{"compound": "Sn2Si7C", "space_group": "R3m", "system": "(11-20) surface, 5.8 Å film", "method": "LDA", "DOS near EF (about ±0.2 eV) [states/eV per atom]": 0.360}
{"compound": "InZn3Pd4Sr2", "space_group": "P-4m2", "system": "V_{Zn}× defect (5-fold site), 30-atom host supercell", "method": "r2SCAN", "average outward displacement of the defect's nearest neighbors [angstrom]": -0.110, "largest displacement magnitude among host-lattice atoms [angstrom]": 0.176}
{"compound": "(110) InZnNiTi surface", "space_group": "F-43m", "system": "6.6 Å slab", "method": "PBEsol", "computed band gap [eV]": 0.00}
{"compound": "(100) Bi2Mn2Ba surface", "space_group": "I4/mmm", "system": "4.5 Å slab", "method": "HSE06", "remark": "not the ground state; doubtful", "work function [eV]": 3.61}